Computed values

r2SCAN run on amorphous InGaZnO4 of low density (4.75 g/cm³), O atom (bonded to 1 Ga and 2 Zn; 3.79 Å from the defect) at interstitial H (charge -1; as a hydroxyl; nearest metals Zn at 2.5 Å, In at 2.6 Å, Zn at 2.6 Å, In at 3.0 Å and Zn at 3.0 Å) (remark: not checked against measurements; a learned potential made the glass; it may ionize in a larger cell; metals trap two of the electrons, and in HSE06 such forms are almost never as stable as charge +1; without the cell's charged background, about 0.2 eV higher per unit of positive charge; with the core hole its sign may differ) finished: initial-state contribution to the O 1s binding energy shift from the average over O atoms in the defect-free film = -0.70 eV, change in the atom's initial-state O 1s binding energy on introducing the defect = -0.04 eV
r2SCAN run on amorphous multicomponent oxide with In, Ga and Zn cations in a mole ratio of 2:1:1, O atom (bonded to 2 In and 1 Ga; 3.47 Å from the defect) at an O vacancy holding one H (charge -1; as H on metal; the missing O was bonded to 3 In and 1 Zn; nearest metals Zn at 1.9 Å, In at 2.2 Å, In at 2.2 Å, In at 2.8 Å and Zn at 3.5 Å) (remark: not checked against measurements; a learned potential made the glass; it may ionize in a larger cell; metals trap two of the electrons, and in HSE06 such forms are almost never as stable as charge +1; without the cell's charged background, about 0.2 eV higher per unit of positive charge; with the core hole its sign may differ) finished: initial-state contribution to the O 1s binding energy shift from the average over O atoms in the defect-free film = -0.31 eV, change in the atom's initial-state O 1s binding energy on introducing the defect = -0.18 eV